Computed values

compound	space group	case	method	remark	result
CsTaAs2O8	#12	ε_biax = +0.5% in the (010) plane	DFT (PBEsol)	-	E_strain -0.040 meV/atom; avg. in-plane stress (+ = tension) 0.197 GPa
gamma TiAl	-	+0.75% uniaxial strain parallel to [110]	EAM (force field)	-	E_strain 0.098 meV/atom; longitudinal stress in uniaxial tension (+) or compression (−) 0.240 GPa
33R-SiC	-	ε_biax = -2.4% in the (10-10) plane	PET-OMAD-S (machine-learned potential)	-	E_strain 20.28 meV/atom; avg. in-plane stress (+ = tension) -13.54 GPa
cubic KNbO3	-	+2% uniaxial strain parallel to [001]	vdW-DF-C09	-	E_strain 5.854 meV/atom; longitudinal stress in uniaxial tension (+) or compression (−) 7.257 GPa
In2Sn7	#162	ε_biax = -0.5% in the (0001) plane	DFT (PBEsol)	doubtful	E_strain 0.412 meV/atom
Sc2ZnSb4	#115	+1.6% (001) biaxial strain, out-of-plane dimension fixed	DFT (r2SCAN)	doubtful	E_strain 6.773 meV/atom
SnGeSeTe	#6	ε_biax = -3% in the (001) plane	r2SCAN+rVV10	-	E_strain 13.10 meV/atom; avg. in-plane stress (+ = tension) -2.336 GPa
Na2H11PO8	Pmn21	+1.5% uniaxial strain along [100]	r2SCAN+D3(BJ)-ATM	-	E_strain 0.275 meV/atom; longitudinal stress in uniaxial tension (+) or compression (−) 0.631 GPa
Mg3Y4Co2	P2/m	+1.5% uniaxial strain along [100], other dimensions held	SevenNet-0 (machine-learned potential)	-	E_strain 1.191 meV/atom; longitudinal stress in uniaxial tension (+) or compression (−) 1.034 GPa
Ge6Se5Te	C2/m	+1% uniaxial strain along [010]	MACE-MPA-0 (machine-learned potential)	-	E_strain 0.388 meV/atom; longitudinal stress in uniaxial tension (+) or compression (−) 0.523 GPa
TiCo7	#225	-2.25% (001) biaxial strain, out-of-plane dimension fixed	DFT (PBEsol)	-	E_strain 18.02 meV/atom; avg. in-plane stress (+ = tension) -12.07 GPa
LiAgAl2Sn2Se8	#44	+1% uniaxial strain parallel to [001]	DFT (PBEsol)	-	E_strain 0.242 meV/atom; longitudinal stress in uniaxial tension (+) or compression (−) 0.351 GPa
Mg2LaTaO6	#148	+2% uniaxial strain parallel to [11-20]	N12	-	E_strain 3.251 meV/atom; longitudinal stress in uniaxial tension (+) or compression (−) 4.418 GPa
Fe3Ir2PdNi6	#25	ε_biax = -2.4% in the (001) plane	SevenNet-l3i5 (machine-learned potential)	-	E_strain 10.89 meV/atom; avg. in-plane stress (+ = tension) -6.160 GPa
Te2PtS6	#12	-0.75% uniaxial strain parallel to [010]	rev-vdW-DF2	-	E_strain 0.420 meV/atom; longitudinal stress in uniaxial tension (+) or compression (−) -0.742 GPa
NiAuSn8	#21	-3% (001) biaxial strain, out-of-plane dimension fixed	DFT (r2SCAN)	doubtful	E_strain 23.97 meV/atom
PtZn7	Fm-3m	+1.5% biaxial strain in the (110) plane	vdW-DF3-opt2	doubtful: the k-mesh, or the interpolation on it, may be too coarse	E_strain 1.668 meV/atom; avg. in-plane stress (+ = tension) 2.372 GPa
Co2Ni9As	#123	ε_biax = -1.6% in the (001) plane	CHGNet 0.3.0 (machine-learned potential)	-	E_strain 2.417 meV/atom; avg. in-plane stress (+ = tension) -2.221 GPa
Pb4SbAsBr2	#119	ε_biax = +3% in the (001) plane	PET-OMAD-S (machine-learned potential)	-	E_strain 15.32 meV/atom; avg. in-plane stress (+ = tension) 2.449 GPa
anosovite-type Ta3N5	-	ε_biax = +0.5% in the (100) plane	CHGNet 0.3.0 (machine-learned potential)	-	E_strain 0.504 meV/atom; avg. in-plane stress (+ = tension) 1.230 GPa
Y3Cu4Ge4	#71	+3% [001] uniaxial strain, lateral dimensions fixed	hybrid DFT (HSE06)	-	E_strain 9.602 meV/atom; longitudinal stress in uniaxial tension (+) or compression (−) 5.589 GPa
Y6ScInN8	#10	-0.8% uniaxial strain parallel to [100]	PET-OMat-S (machine-learned potential)	-	E_strain 0.734 meV/atom; longitudinal stress in uniaxial tension (+) or compression (−) -2.100 GPa
α-cristobalite SiO2	-	sheared by +3% between the [001] and [110] axes	CHGNet 0.3.0 (machine-learned potential)	-	E_strain 2.599 meV/atom; stress in shear 1.793 GPa
PNO2F6	#12	ε_biax = -2% in the (001) plane	r2SCAN+D3(BJ)	-	E_strain 2.427 meV/atom; avg. in-plane stress (+ = tension) -0.936 GPa
Sr2Au2PAs	#187	-1.2% uniaxial strain parallel to [11-20]	WC	-	E_strain 1.398 meV/atom; longitudinal stress in uniaxial tension (+) or compression (−) -1.543 GPa
FePt3Ni8	#10	ε_biax = -3% in the (100) plane	DFT (PBEsol)	doubtful	E_strain 25.55 meV/atom
Y3GaO6	#36	+2.4% uniaxial strain parallel to [100]	PET-MAD-S 1.6+D3(BJ) (machine-learned potential)	-	E_strain 5.062 meV/atom; longitudinal stress in uniaxial tension (+) or compression (−) 5.131 GPa
Al5N3PAs	#44	ε_biax = -1% in the (010) plane	PET-OMat-S (machine-learned potential)	-	E_strain 1.474 meV/atom; avg. in-plane stress (+ = tension) -1.677 GPa
ZrTiGeSi3	C2	+3.6% uniaxial strain along [001], other dimensions held	PET-MAD-S 1.6 (machine-learned potential)	-	E_strain 16.44 meV/atom; longitudinal stress in uniaxial tension (+) or compression (−) 8.759 GPa
Ge4Si7C	#156	ε_biax = +0.75% in the (0001) plane	DFT (r2SCAN)	-	E_strain 1.442 meV/atom; avg. in-plane stress (+ = tension) 1.575 GPa
Ir3AgCu4	#8	+1% (001) biaxial strain, out-of-plane dimension fixed	PET-OMAD-S (machine-learned potential)	-	E_strain 3.885 meV/atom; avg. in-plane stress (+ = tension) 4.566 GPa
rock-salt ZnO	Fm-3m	-0.75% uniaxial strain along [001]	PET-OMat-S (machine-learned potential)	-	E_strain 0.204 meV/atom; longitudinal stress in uniaxial tension (+) or compression (−) -0.813 GPa